Simulation summary

SiBr4 (space group I-43m, no. 217), at 2 GPa by rev-vdW-DF2 (remark: doubtful: two programs disagree under rev-vdW-DF2) => average electron effective mass 1.09 m₀
Pb2CdI6 (space group P-31m, no. 162) by r2SCAN+rVV10 => computed direct gap E_g,dir 2.917 eV